a-InGaZnO₄ cooled at a rate of 3 × 10¹² K/s, Ga atom (bonded to 4 O; 3.71 Å from the defect) at interstitial H (charge -1; as H on metal; nearest metals Ga at 1.7 Å, Zn at 1.8 Å, Ga at 2.5 Å, In at 2.9 Å and In at 3.2 Å) by LAK on r2SCAN geometries (remark: such values missed their lab check; a learned potential made the glass; usually not the lowest form at this charge; the sign means little, as η is near 1) => ⁷¹Ga NMR quadrupolar coupling parameter C_Q 13.3 MHz